crystal	system	functional	remark	adsorption energy relative to the isolated gas-phase atom (positive = exothermic) [eV]
one Zn atom on the otherwise adsorbate-free, distorted (100) surface of cubic TaN	before reaction with the surface	RPBE	the same calculation in r2SCAN+rVV10 missed its lab check; a soft, vacancy-free slab, unlike the real crystal	0.15
a single In adatom on bare β-Si3N4(0001)	unreacted with the surface	r2SCAN+rVV10	this method missed its lab check; the surface is metastable, as it has a lower form	3.10
single Sb adatom on a bare wurtzite ZnO (10-10) slab	before reaction with the surface	r2SCAN+rVV10	this method missed its lab check	1.81
single Sb atom adsorbed on monolayer MoSe$_2$	before reaction with the surface	rev-vdW-DF2	the same calculation in r2SCAN+rVV10 missed its lab check	0.33